First-principles data

Q: What does rev-vdW-DF2 give for the dissociation of Si₃H₈* into SiH₃SiH₂* and SiH₃* on the Si-terminated CoSi₂(111) slab precovered by CH₂CHCH₂ at 6.3 per nm² (1.12 nm² surface supercell) (remark: this method missed its lab check on clean surfaces' barriers; the surface itself rearranges; the layer rearranges into a higher form than its reference, and a lower one may exist; the search may have missed a lower arrangement of the layer; no saddle, and the path may rise further)?
A: The energy at the proposed path's maximum minus that of the non-interacting adsorbed products is 1.48 eV.